Simulation summary

Q: What does RPBE give for O diffusion along the coincidence interface of Ir(111) with N-terminated TiN(111) (matched at 16:13 surface cells, rotated by 13.9°, TiN strained by 0.8% and 0.8%) (remark: the same calculation in r2SCAN missed its lab check; an idealized interface)?
A: The substitutional O energy relative to the most stable O site there is 0.44 eV.